Simulation summary

Within DFT (r2SCAN), Ni₅Pd₄Pt [P4/mmm] is found to have a magnetisation of 0.55 T and a spin polarisation at Fermi level of -77 %.